Calculated properties

Calculations on B on Ga's site next to interstitial N in wurtzite GaN (P63mc) (charge +3, Cs symmetry, local vibrational mode: the 5th highest of 13, mostly of atoms other than the defect's N and B) with r2SCAN yield a fraction of the mode's kinetic energy on one N atom 1.45 Å from the defect B atom of 0.29, a fraction of the mode's kinetic energy on one N atom 1.46 Å from the defect B atom of 0.29, a mode localization by kinetic energy fraction on the more strongly participating of 2 N neighbors 1.32 Å from the defect's N of 0.17, a mode localization by kinetic energy fraction on the more weakly participating of 2 N neighbors 1.32 Å from the defect's N of 0.16 and a proportion of the vibrational mode's kinetic energy localised on the nitrogen of the defect of 0.06.